Simulation summary

At the optB86b-vdW level, GeTiO3 in Pm-3m, No. 221 shows a formation energy of -2.24 eV per atom.